Fe1 O3 Sb1 in R3m, rhombohedral, -1.5% uniaxial strain along [0001] / DFT-r2SCAN / net magnetization: 0.00 μB/atom
Bi1 Sb1 Te3 in R3m, rhombohedral, at 6 GPa / DFT-PBEsol / a-axis length: 4.224 Å / c-axis lattice parameter: 27.80 Å / volumetric mass density: 8.273 g/cc / average distance from each atom to its closest neighbor: 3.046 Å / shortest Sb–neighbor distance in the first coordination shell: 3.026 Å / longest Sb–neighbour distance in the first coordination sphere: 3.047 Å
cassiterite (stannic oxide) / TPSS (remark: doubtful: it includes the strain energy of another functional's geometry) / E − E(Fddd): -455.7 meV per atom
zirconium manganese silicide ZrMnSi2 in Pmn21, orthorhombic / DFT-PBEsol / net magnetization: 0.25 μB/atom
N4 O1 S1 Ti4 in Cm, monoclinic / DFT-PBE / atomic volume: 17.1 Å³ per atom
intermetallic W3Mo3Co7 in R3m, rhombohedral / DFT-PBEsol / DOS near EF (about ±0.4 eV): 1.126 states/eV per atom / spin polarization ratio near the Fermi energy: -5.33 % / maximum site-projected spin moment: 0.939 Bohr magnetons
lead cadmium telluride Pb3CdTe4 in Imma, orthorhombic / DFT-r2SCAN / volumetric mass density: 7.753 g/cc / average distance from each atom to its closest neighbor: 3.098 Å / a-axis length: 6.468 Å / b-axis length: 6.477 Å / c-axis lattice parameter: 25.45 Å
titanium tin sulfide TiSnS4 in P-3m1, trigonal / MACE-MPA-0+D3(BJ) (machine-learned potential) / atomic volume: 20.3 Å³ per atom